According to r2SCAN, the HfZr3VN5(1 1 0) surface (No. 107) (9.0 Å film) (remark: not the ground state) has a mean distance to the nearest neighbour of 2.151 Å, a distance between the film's outermost nuclei of 6.904 Å and a shortest distance between two atoms of 2.065 Å.
According to r2SCAN, the NbNiGe(0 1 0) surface (No. 62) (7.5 Å film) has a mean distance to the nearest neighbour of 2.410 Å, a distance between the film's outermost nuclei of 6.059 Å and a shortest distance between two atoms of 2.283 Å.
At the HSE06 level, the La2FeAlO6(1 0 0) surface (No. 87) (10.8 Å film) (remark: not the ground state) shows a mean distance to the nearest neighbour of 1.990 Å, a distance between the film's outermost nuclei of 10.15 Å and a shortest distance between two atoms of 1.808 Å.
According to r2SCAN, the CaRuNiGa2(1 0 0) surface (No. 119) (8.3 Å film) has a mean distance to the nearest neighbour of 2.510 Å, a distance between the film's outermost nuclei of 6.656 Å and a shortest distance between two atoms of 2.346 Å.